Simulation summary

Task: estimate the HSE06 result for a defect pair of N on the O site and N on the O site in HZO (HfZrO4) (space group Pc) (polar orthorhombic phase, Hf and Zr in alternate (001) planes, charge -1, spin 1/2, on the O site with 2 Hf and 1 Zr at a mean 2.11 Å and the O site with 2 Hf and 2 Zr at a mean 2.19 Å, about C1 symmetry) (remark: this charge is never the stable one).
Answer: summed spin population Σρ(Hf) 0.00 electrons, summed spin population Σρ(N) 0.88 electrons, summed spin population Σρ(O) 0.13 electrons and summed spin population Σρ(Zr) -0.01 electrons

Q: What does DD-PBE0 on HSE06 geometries give for a defect pair of Ti on the Hf site and a Li interstitial defect in m-hafnium oxide (charge 0, spin 1/2, about C1 symmetry)?
A: The summed spin population Σρ(Hf) is 0.01 electrons, the summed spin population Σρ(Li) is 0.03 electrons, the summed spin population Σρ(O) is 0.08 electrons and the summed spin population Σρ(Ti) is 0.87 electrons.

Q: What does PBEsol on HSE06 geometries give for a defect pair of Y on the Hf site and an O-site vacancy in zircon-type hafnium silicate (charge 0, spin 1/2, about Cs symmetry) (remark: this charge is never the stable one)?
A: The summed spin population Σρ(Hf) is 0.07 electrons, the summed spin population Σρ(O) is 0.34 electrons, the summed spin population Σρ(Si) is 0.52 electrons and the summed spin population Σρ(Y) is 0.07 electrons.